DFT results

Compound, Symmetry, System, Functional, Remark, Result
FeC₂N₂S₂, C2/m, -, r²SCAN+rVV10, not the ground state, shortest S nearest-neighbour distance 1.641 angstrom; longest S–neighbour distance in the first coordination sphere 1.641 angstrom
Pb₅SnS₅Te, P3m1, -3% (112̄0) biaxial strain, r²SCAN+rVV10, doubtful: two programs disagree under rVV10, shortest S nearest-neighbour distance 2.842 angstrom
In₃AlS₆, Cm, -, HSE06+D3, -, shortest S nearest-neighbour distance 2.171 angstrom; longest S–neighbour distance in the first coordination sphere 2.983 angstrom
Zn5Se3STe, Cm, -, r²SCAN, -, shortest S nearest-neighbour distance 2.346 angstrom; longest S–neighbour distance in the first coordination sphere 2.387 angstrom
BiSBr, P2₁/m, -, HSE06+D3, -, shortest S nearest-neighbour distance 2.611 angstrom; longest S–neighbour distance in the first coordination sphere 2.729 angstrom
Cd₆SeS₃Te₂, C2, -, HSE, -, shortest S nearest-neighbour distance 2.572 angstrom; longest S–neighbour distance in the first coordination sphere 2.591 angstrom
Bi2S2Te, C2/m, -, r²SCAN+D3(BJ), -, shortest S nearest-neighbour distance 2.748 angstrom; longest S–neighbour distance in the first coordination sphere 2.749 angstrom
CsHS, P2₁/m, -, r²SCAN, -, shortest S nearest-neighbour distance 1.344 angstrom; longest S–neighbour distance in the first coordination sphere 1.344 angstrom
In₄SeS₃, Cm, -, r²SCAN+D3(BJ), -, shortest S nearest-neighbour distance 2.520 angstrom; longest S–neighbour distance in the first coordination sphere 2.533 angstrom
In2TeS4, C2/m, -, HSE06+D3, -, shortest S nearest-neighbour distance 2.395 angstrom; longest S–neighbour distance in the first coordination sphere 2.561 angstrom
Sn₃S₂Se₄, Cm, -, r²SCAN+D3(BJ), -, shortest S nearest-neighbour distance 2.582 angstrom; longest S–neighbour distance in the first coordination sphere 2.612 angstrom
BiInSb₂S₆, Cm, -, r²SCAN+D3(BJ), -, shortest S nearest-neighbour distance 2.486 angstrom; longest S–neighbour distance in the first coordination sphere 3.152 angstrom
CsKAg₂ZrS₄, P2, -, r²SCAN, -, shortest S nearest-neighbour distance 2.421 angstrom; longest S–neighbour distance in the first coordination sphere 2.604 angstrom
Cd₄SSe₃, Pm, -, HSE, -, shortest S nearest-neighbour distance 2.558 angstrom; longest S–neighbour distance in the first coordination sphere 2.579 angstrom
Ti2Pt2S3Se5, Pm, -, rVV10, -, shortest S nearest-neighbour distance 2.446 angstrom; longest S–neighbour distance in the first coordination sphere 2.456 angstrom
SbS₂, C2/m, "under biaxial strain of +1% in the (001) plane, other dimensions fixed", r²SCAN+D3(BJ), doubtful: the cell may not be fully relaxed, shortest S nearest-neighbour distance 2.062 angstrom